Computed values

| Compound | Space group | System | Method | Remark | Result |
|---|---|---|---|---|---|
| TiSi2 | Cmcm | free-standing 0.53 nm thick (001) film, 3 atomic layers | RPBE on rescaled r2SCAN geometries | not checked against measurements | energy per atom relative to the bulk crystal at 0 K 0.522 eV per atom; surface excess energy based on nominal area at 0 K 1.55 J/m2 |
| tungsten | #229 | suspended 0.44 nm diameter [100]-oriented nanowire, 3 atoms/cell | RPBE on rescaled r2SCAN geometries | not checked against measurements | energy per atom relative to the bulk crystal at 0 K 3.038 eV per atom; surface excess energy based on nominal area at 0 K 3.29 J/m2 |
| tungsten disilicide | #139 | suspended 1.65 nm diameter [100]-oriented nanowire, 51-atom W17Si34 repeat unit | PBEsol on rescaled r2SCAN geometries | not checked against measurements | energy per atom relative to the bulk crystal at 0 K 0.583 eV per atom; surface excess energy based on nominal area at 0 K 2.87 J/m2 |
| CoSi2 | Fm-3m | free-standing 3.1 nm thick (100) film, 23 atomic layers, both faces Si-terminated | PBEsol on rescaled r2SCAN geometries | not checked against measurements | excess energy with respect to bulk at 0 K with diamond-cubic silicon as the reference for surplus atoms 0.089 eV per atom; 0 K surface excess energy per nominal area with a diamond-cubic silicon reservoir for off-stoichiometric atoms 1.78 J/m2 |
| iridium | #225 | freestanding 0.67-nm-thick (111)-oriented thin film, thickness of 3 atomic planes | PBEsol on rescaled r2SCAN geometries | not checked against measurements | energy per atom relative to the bulk crystal at 0 K 0.713 eV per atom; surface excess energy based on nominal area at 0 K 2.69 J/m2 |
| rhodium metal | #225 | suspended 0.98 nm diameter [100]-oriented nanowire, 21 atoms/cell | RPBE on rescaled r2SCAN geometries | not checked against measurements | energy per atom relative to the bulk crystal at 0 K 0.817 eV per atom; surface excess energy based on nominal area at 0 K 2.28 J/m2 |
| nickel monosilicide | #62 | suspended 1 nm diameter [010]-oriented nanowire, 22-atom Ni11Si11 repeat unit | PBEsol on rescaled r2SCAN geometries | not checked against measurements | energy per atom relative to the bulk crystal at 0 K 0.683 eV per atom; surface excess energy based on nominal area at 0 K 2.31 J/m2 |
| IrAl | #221 | suspended 0.96 nm diameter [111]-oriented nanowire, 28-atom Al14Ir14 repeat unit | RPBE on rescaled r2SCAN geometries | not checked against measurements | energy per atom relative to the bulk crystal at 0 K 0.769 eV per atom; surface excess energy based on nominal area at 0 K 2.15 J/m2 |